DFT results

a-InGaZnO4 (low density, 4.75 g/cc), Ga atom (bonded to 4 O; 3.48 Å from the defect) at an O vacancy (charge +2; the missing O was bonded to 2 In and 1 Ga; nearest metals Ga at 1.7 Å, In at 2.5 Å, In at 2.7 Å, Zn at 3.1 Å and In at 3.4 Å) by HSE06 on r²SCAN geometries (remark: such values missed their lab check; a learned potential made the glass) => ⁷¹Ga quadrupolar coupling constant C_Q 20.1 MHz